DFT results

[MACE-MPA-0 (machine-learned potential)] SrPbSn₂O₆ (R3) (remark: doubtful: the cell and its end members may not have kept one structure): energy of mixing from PbSnO3 and SrSnO3 in the R-3 structure = 8.096 meV/atom